* Hg2PbTe4Zn [R3m]: r2SCAN meta-GGA effective mass of electrons 0.11 mₑ
* BNiTi [P-3m1]: MACE-MPA-0 (machine-learned potential) enthalpy of formation -0.49 eV per atom
* C4H6N2S4 [P-1], at 1 GPa: rVV10 computed minimum direct band gap 0.974 eV
* F2I2Ir [Cmmm]: r²SCAN+rVV10 enthalpy of formation -1.12 eV per atom
* CrNb2AlC3 [R3m], on the lattice of TiNb2AlC3: GGA-PBEsol average DOS within approximately ±0.2 eV of the Fermi level 0.374 states/eV per atom, spin polarisation near the Fermi level -2.12 %, max. atomic spin moment m_s 1.120 μB
* Al4CuNi [C2/m]: GGA-PBEsol mean atomic volume 13.7 A^3/atom
* Ni2PdSn2 [P3m1]: PET-OMat-S (machine-learned potential) bulk elastic modulus 128 GPa
* Al2Te3 (dialuminum tritelluride) [Imm2]: CHGNet 0.3.0 (machine-learned potential) bulk elastic modulus 21 GPa
* HfN (hafnium(III) nitride) [P6_3/mmc], started as P63/mmc: MACE-MPA-0 (machine-learned potential) enthalpy of formation -1.78 eV per atom [experiment: HfN (B1, Fm-3m): formation enthalpy = -88.2 kcal/mol, or -1.91 eV/atom (298 K)]
* Cu2SiSe4 [I-42m]: r2SCAN meta-GGA mean atomic volume 22.1 A^3/atom
* CsIn2KO2 [Cm]: MS-PBEl (remark: doubtful: it includes the strain energy of another functional's geometry) enthalpy of formation -1.00 eV per atom
* Al4Ta2Zr [I4/mmm]: SevenNet-0 (machine-learned potential) enthalpy of formation -0.33 eV per atom
* Y3RuSn3Ge2 [P-62m]: HSE06 hybrid DFT average DOS within approximately ±0.2 eV of the Fermi level 0.413 states/eV per atom
* CdSiN2 [I-42d]: GLLB-SC computed VBM–CBM gap 3.04 eV
* FeZn6 [Fm-3m], +1% biaxial strain in the (111) plane: MACE-MPA-0 (machine-learned potential) mean atomic volume 15.1 A^3/atom
* LaGdO3 (lanthanum gadolinium oxide) [P2/c]: HSE06 hybrid DFT max. atomic spin moment m_s 6.920 μB
* MgNi4Sn2Sr [R-3m], on the lattice of SrMgPd4Sn2: WC (remark: doubtful: a control may not isolate what it is meant to, or may not be quite as described) average DOS within approximately ±0.2 eV of the Fermi level 0.653 states/eV per atom
* C4I4S3 [P-1]: DFT-LDA m_h* (harmonic average over directions) 2.113 mₑ
* InPt7 [Fm-3m]: N12-SX (remark: doubtful) average DOS within approximately ±0.2 eV of the Fermi level 0.949 states/eV per atom
* C3CsMnN3 [Fm-3m]: GGA-PBEsol enthalpy of formation -0.20 eV per atom
* Cd6MgS6Se2Zn [Fmm2], +3.6% biaxial strain in the (010) plane, other dimensions held: HSE06 hybrid DFT computed VBM–CBM gap 1.82 eV
* Ag2Ca2MnNi7 [Pm]: r2SCAN meta-GGA mean atomic volume 14.3 A^3/atom
* C4Ta3Zr [C2/m], +1.6% uniaxial strain along [100], other dimensions held: PET-OMAD-S (machine-learned potential) total energy per atom referenced to zero strain 3.953 meV/atom, stress along the uniaxial loading direction (positive for tension) 6.949 GPa
* Cl5CuNa4 [R3m]: GGA-PBEsol mean atomic volume 26.4 A^3/atom